DFT results

Formula & Space group & Functional & Result \\
\hline
tetragonal Ga$_4$Co$_3$Mn & I4/mmm, No. 139 & DFT-r2SCAN & largest site-resolved magnetic moment 2.90 Bohr magnetons; magnetization 0.00 T; magnitude of the spin polarisation of the Fermi-level density of states 0.00 %; lowest energy among non-FM spin configurations, referenced to FM -35 meV per magnetic atom \\
tetragonal CoNiMgCuSe$_4$ & I$\bar{4}$, No. 82 & r2SCAN+rVV10 & net magnetic moment μ 0.00 μB per atom \\